Calculated properties

Task: estimate the rev-vdW-DF2 on r2SCAN+rVV10 geometries result for the reaction Si-O + CH3OH → Si-OCH3 + H-O of one molecule with one Si-O bond in BPSG with an atomic ratio B:P:Si = 3:2:14 (modeled as Si₂₈B₆P₄O₇₅) (r(Si–O) = 1.66 Å, θ(Si–O–P) = 123°, one bond selected for low ETS, attacked Si CN = 4 (O), leaving O CN = 1 (P) + 1 (Si)) (remark: barely checked against measurements; the glass is a bond-switching model; other bonds change too; probably about 0.2 eV too low, to judge by coupled cluster on molecules; includes a lasting rearrangement of the glass; a higher saddle may lie on the way).
Answer: transition-state energy (relative to the free gas and the empty glass) 0.06 eV

Q: What does HSE06-D3(BJ)//r2SCAN+rVV10 give for the etch step (*Si)3SiH + Br(g) → (*Si)3Si• + HBr(g) (Br• taking H) on Si(111), with one H on each top Si atom (1.15 nm² cell) (remark: this method missed its lab check on barriers; a barrierless path may exist; semilocal DFT tends to lower or remove radicals' barriers; the saddle may be that of another motion; without the halogen atom's spin-orbit coupling)?
A: The transition-state energy (relative to the separated reactants) is -0.82 eV.

Q: What does PBE0-D3(BJ) on r2SCAN+rVV10 geometries give for the reaction Al-O + HCl → Al-Cl + H-O of one molecule with one Al-O bond in a-Al₂SiO₅ (at one representative 1.75 Å Al–O bond, attacked Al coordinated by 4 O, leaving O by 1 Si and 2 Al at 116° and 150° to that bond) (remark: barely checked against measurements; a learned potential made the glass; probably about 0.2 eV too low, to judge by coupled cluster on molecules; the search is unsure in glasses with a metal; the attacked bond doesn't fully break; a higher saddle may lie on the way)?
A: The transition-state energy (relative to the free gas and the empty glass) is 4.09 eV and the activation barrier (from the molecule's lowest state beside the bond) is 0.57 eV.

Q: What does rev-vdW-DF2//r2SCAN+rVV10 give for the reaction O-SnMe(NMe2)2* + O3 → O-Sn(NMe2)2(OOOMe)* (oxidant's insertion; following O-H* + SnMe(NMe2)3 → O-SnMe(NMe2)2* + HNMe2; the grafted Sn is bonded to one O of the surface) on α-cristobalite SiO2(101) with 4.9 single silanols per nm² (1.63 nm² cell) (remark: not checked against measurements; a spin crossing wasn't calculated; a structure isn't fully relaxed; its electronic state is in doubt; one determinant describes ozone poorly)?
A: The transition-state energy (relative to the separated reactants) is 0.07 eV and the reverse barrier is 2.22 eV.

Q: What does r2SCAN on r2SCAN+rVV10 geometries give for the reaction Si-C + H2S → Si-SH + H-C of one molecule with one Si-C bond in amorphous SiOCN with 11% H (modelled as Si40O40N18C10H14) (lowest found in a search over such bonds) (remark: barely checked against measurements; the glass is a bond-switching model; probably about 0.2 eV too low, to judge by coupled cluster on molecules; includes a lasting rearrangement of the glass)?
A: The transition-state energy (relative to the free gas and the empty glass) is 1.52 eV.

Task: estimate the rev-vdW-DF2 on r2SCAN+rVV10 geometries result for the reaction In-O + H2 → In-H + H-O of one molecule with one In-O bond in amorphous InGaZnO4 (mean over 3 typical bonds) (remark: barely checked against measurements; a learned potential made the glass; probably about 0.2 eV too low, to judge by coupled cluster on molecules; the search is unsure in glasses with a metal; reducing the cations instead may be far more favourable).
Answer: transition-state energy (relative to the free gas and the empty glass) 1.68 eV

Task: estimate the r2SCAN+rVV10 result for the reaction Se-Se + HCl → Se-Cl + H-Se of one molecule with one Se-Se bond in amorphous As2Se3 (at one 2.35 Å bond picked as typical, with the attacked Se bonded to 1 Se and 1 As, and the leaving Se to 1 Se and 1 As at an angle of 103° to the bond) (remark: barely checked against measurements; a learned potential made the glass; other bonds change too; probably about 0.2 eV too low, to judge by coupled cluster on molecules).
Answer: transition-state energy (relative to the free gas and the empty glass) 1.39 eV and activation barrier (from the molecule's lowest state beside the bond) 1.56 eV

Task: estimate the r2SCAN on r2SCAN+rVV10 geometries result for the reaction Zn-O + H2 → Zn-H + H-O of one molecule with one Zn-O bond in a-ZnSnO₃ (for a single typical 1.99 Å bond, target Zn 4-fold coordinated by O, leaving O 4-fold by Zn at 90°, 109° and 113° to the bond) (remark: barely checked against measurements; a learned potential made the glass; other bonds change too; probably about 0.2 eV too low, to judge by coupled cluster on molecules; the search is unsure in glasses with a metal; reducing the cations instead may be far more favourable; a higher saddle may lie on the way).
Answer: transition-state energy (relative to the free gas and the empty glass) 1.83 eV

Q: What does PBE0-D3(BJ) on r2SCAN+rVV10 geometries give for the reaction Si-O + HCl → Si-Cl + H-O of one molecule with one Si-O bond in a-SiOₓ (x = 1.5, Si₄₄O₆₆ model) (scissile bond of 1.63 Å chosen to give a low-energy product, attacked Si center 4-fold coordinated by O, departing O 2-fold by Si with a bond angle of 153°) (remark: barely checked against measurements; the glass is a bond-switching model; probably about 0.2 eV too low, to judge by coupled cluster on molecules)?
A: The transition-state energy (relative to the free gas and the empty glass) is 1.20 eV and the activation barrier (from the molecule's lowest state beside the bond) is 1.27 eV.

Q: What does r2SCAN on r2SCAN+rVV10 geometries give for the reaction Ga-O + H2S → Ga-SH + H-O of one molecule with one Ga-O bond in amorphous Ga2O3 (at one 1.85 Å bond picked as typical, with the attacked Ga bonded to 5 O, and the leaving O to 2 Ga at an angle of 126° to the bond) (remark: barely checked against measurements; a learned potential made the glass; other bonds change too; probably about 0.2 eV too low, to judge by coupled cluster on molecules; the search is unsure in glasses with a metal; the attacked bond doesn't fully break)?
A: The transition-state energy (relative to the free gas and the empty glass) is 2.37 eV and the activation barrier (from the molecule's lowest state beside the bond) is 0.45 eV.

Q: What does rev-vdW-DF2 on r2SCAN+rVV10 geometries give for the reaction Ta-O + HCl → Ta-Cl + H-O of one molecule with one Ta-O bond in a-Ta₂O₅ (local geometry of one site selected for a low transition state: Ta–O 1.89 Å, Ta–O–Ta 160°, 5 O nearest neighbours at the attacked Ta, 2 Ta at the leaving O) (remark: barely checked against measurements; a learned potential made the glass; probably about 0.2 eV too low, to judge by coupled cluster on molecules; the search is unsure in glasses with a metal; the attacked bond doesn't fully break; a higher saddle may lie on the way)?
A: The transition-state energy (relative to the free gas and the empty glass) is 0.46 eV and the activation barrier (from the molecule's lowest state beside the bond) is 0.27 eV.

Task: estimate the RPBE//r2SCAN+rVV10 result for the etch step (*Ge)2GeI2 + I(g) → (*Ge)GeI3 + *Ge• (I• breaking the Ge-Ge back bond; once the site has reacted with 1 HI) on Ge(100)-(2×1), with one H on each dimer atom (1.28 nm² cell) (remark: r2SCAN+rVV10 missed its lab check on barriers; a structure isn't fully relaxed; its electronic state is in doubt; semilocal DFT tends to lower or remove radicals' barriers; the saddle may be that of another motion; without the halogen atom's spin-orbit coupling).
Answer: transition-state energy (relative to the separated reactants) -0.14 eV

Q: What does rev-vdW-DF2 on r2SCAN+rVV10 geometries give for the reaction Si-CH3 + H2S → Si-SH + CH4 of one molecule with one Si-CH3 bond in amorphous Si₄₀C₄₄H₆₀ (SiC:H, [H] = 42 at.%) (single Si–C bond (1.87 Å) selected for a low-lying transition state, with the Si under attack coordinated by 1 H + 3 C and the leaving C coordinated by 3 H + 1 Si, angles to the bond 107°, 112° and 114°) (remark: barely checked against measurements; the glass is a bond-switching model; probably about 0.2 eV too low, to judge by coupled cluster on molecules)?
A: The transition-state energy (relative to the free gas and the empty glass) is 1.78 eV and the activation barrier (from the molecule's lowest state beside the bond) is 1.78 eV.

Q: What does HSE06-D3(BJ)//r2SCAN+rVV10 with a CCSD(T) cluster correction give for the etch step (*N)2(*NH)Si(SH) + HCl(g) → (*N)2(*NH)SiCl + H2S(g) (HCl replacing SH) on β-Si₃N₄(0001) slab capped with 6.0 NH₂/nm² and 6.0 NH/nm² (simulation box with 1.50 nm² in-plane area) (remark: r2SCAN+rVV10 missed its lab check on barriers; a higher saddle may lie on the way; a lower path may exist; the saddle may be that of another motion)?
A: The transition-state energy (relative to the separated reactants) is 1.61 eV and the reverse barrier (from the adsorbed products) is 2.24 eV.

Task: estimate the r2SCAN+rVV10 result for the reaction Zr-O + H2 → Zr-H + H-O of one molecule with one Zr-O bond in a-Zr₂Al₂O₇ (at one representative 2.16 Å Zr–O bond, attacked Zr coordinated by 6 O, leaving O by 1 Al and 2 Zr at 117° and 125° to that bond) (remark: barely checked against measurements; a learned potential made the glass; other bonds change too; probably about 0.2 eV too low, to judge by coupled cluster on molecules; the search is unsure in glasses with a metal; the attacked bond doesn't fully break).
Answer: transition-state energy (relative to the free gas and the empty glass) 2.44 eV and activation barrier (from the molecule's lowest state beside the bond) 1.59 eV

Task: estimate the r2SCAN+rVV10 result for the reaction Al-O + H2 → Al-H + H-O of one molecule with one Al-O bond in a-LaAlO₃ (one typical bond, r(Al–O) = 1.81 Å, CN(attacked Al) = 5 O, CN(leaving O) = 2 Al + 1 La, θ at O = 114°, 125° relative to the bond) (remark: barely checked against measurements; a learned potential made the glass; other bonds change too; probably about 0.2 eV too low, to judge by coupled cluster on molecules; the search is unsure in glasses with a metal; the attacked bond doesn't fully break).
Answer: transition-state energy (relative to the free gas and the empty glass) 2.46 eV